Computed values

Q: What does harmonic transition-state theory on RPBE//rev-vdW-DF2 give for SiH3Cl* → SiH3* + Cl* on Ni/Si-terminated NiSi(111) with 8.6 preadsorbed CO per nm² (lateral cell area: 1.16 nm²) (remark: the surface itself rearranges; the barrier may be too high, as the path starts above the reactants' lowest state; the layer rearranges into a higher form than its reference, and a lower one may exist; the reactant is unbound in this method, so this means little)?
A: The log10 of the forward rate constant in s⁻¹ (200 °C) is -13.3, the log10 of the forward rate constant in s⁻¹ (300 °C) is -9.0 and the log10 of the forward rate constant in s⁻¹ (400 °C) is -6.0.

Q: What does BEEF-vdW on rev-vdW-DF2 geometries give for an ordered monolayer of the amine C8H19N (R-NH2 → RNH2*, R = octyl) on unpassivated (110) face of rutile-structured GeO2 (remark: not checked against measurements; sensitive to the slab's thickness; a small difference, which magnifies errors; at one density or more, not every molecule is bonded to the surface)?
A: The reaction energy per added molecule (on going from 3.74 to 4.20 per nm², negative if favourable) is -2.0 eV.